Calculated properties

Within r2SCAN+rVV10, InSb(110) on a Cu3TaSe4(110) substrate is found to have a separation work of 0.579 J m-2, a smallest cross-interface atomic separation of 2.46 Å and an interfacial dipole energy of 0.150 eV.

Within r2SCAN+rVV10, YB2(10-11) on a Ti3AlC2(0001) substrate, fit 2 is found to have a separation work of 3.58 J m-2, a smallest cross-interface atomic separation of 2.24 Å and a contact potential difference Φ(YB2) − Φ(Ti3AlC2) of -0.766 eV.

Within r2SCAN+rVV10, P21/c La2Si2O7(011) on I41/amd TiO2(112), fit 2 is found to have a separation work of 0.775 J m-2, a smallest cross-interface atomic separation of 1.94 Å and an interfacial dipole energy of -2.88 eV.

Within r2SCAN+rVV10, PtS(101) on a rhombohedral Al2O3(01-12) substrate is found to have a separation work of 0.868 J m-2, a smallest cross-interface atomic separation of 2.22 Å and an interfacial dipole energy of 0.353 eV.

Fm-3m LaBi(100) on Pbcm TlF(100) was studied in r2SCAN+rVV10 (remark: this method failed a lab check: work of separation), where its separation work equals 0.475 J m-2.

La2Zr2O7(110) on a BeSe(110) substrate was studied in r2SCAN+rVV10, where its separation work equals 1.06 J m-2, its smallest cross-interface atomic separation equals 1.54 Å and its interfacial dipole energy equals -1.75 eV.

Within r2SCAN+rVV10, Amm2 BaTiO3(100) on Fmmm Rb2P3(011) is found to have a separation work of 0.784 J m-2, a smallest cross-interface atomic separation of 2.71 Å and an interfacial dipole energy of 1.70 eV.

Within r2SCAN+rVV10, Ti5Si3(0001) on a Pd(111) substrate is found to have a separation work of 4.97 J m-2, a smallest cross-interface atomic separation of 2.39 Å and a contact potential difference Φ(Ti5Si3) − Φ(Pd) of -2.17 eV.